DFT results

Mg3Zn7Ga2 in R-3m / DFT-r2SCAN / colour CIELAB (L*): 91 / colour CIELAB (a*): 0.00 / colour CIELAB (b*): -2 / colour CIELAB (C*): 2
C16H12N2S4 in P-1 / r2SCAN + SOC / valence spin splitting: 0.00 meV / valence spin splitting coefficient α: 0.00 eV Å / conduction spin splitting: 0.00 meV / conduction spin splitting coefficient α: 0.00 eV Å
HfNbGe in Pnma, no. 62 / DFT-r2SCAN / nearest neighbours (Nb–Ge): 2.64 Å / nearest neighbours (Hf–Ge): 2.78 Å
Rb4TlAc3O8 in R-3m, no. 166 / DFT-r2SCAN / nearest neighbours (Tl–O): 2.46 Å / nearest neighbours (Ac–O): 2.50 Å / nearest neighbours (Rb–O): 2.96 Å
Ti5Nb2Mo5 in C2/m, no. 12 / DFT-r2SCAN / volume: 16.3 Å³ per atom
C22H13BrO3 in P-1, no. 2 / DFT-HSE06 / theoretical band gap: 2.46 eV
Rb3La3PuSe8 in R-3m, no. 166 / r2SCAN+rVV10 / net moment: 0.00 μB per atom
Pd6Si2B in P-62m, no. 189 / DFT-r2SCAN / mean Bader basin volume (Pd): 14.9 Å³ / mean Bader basin volume (Si): 11.0 Å³ / mean Bader basin volume (B): 7.4 Å³
PtBr2Cl2 in Cmmm, no. 65 / r2SCAN+rVV10 / theoretical band gap: 0.68 eV
Sr2Pd4AuSn3 in P-4m2 / DFT-r2SCAN / nearest neighbours (Pd–Sn): 2.62 Å / nearest neighbours (Pd–Au): 2.73 Å / nearest neighbours (Sr–Pd): 3.43 Å
La2Pd4Zn3In in P-4m2, no. 115 / DFT-r2SCAN / mean Bader basin volume (La): 22.5 Å³ / mean Bader basin volume (Pd): 22.3 Å³ / mean Bader basin volume (Zn): 15.4 Å³ / mean Bader basin volume (In): 20.5 Å³
SrNi3(CO3)4 in R32, no. 155 / r2SCAN+U / theoretical band gap: 3.70 eV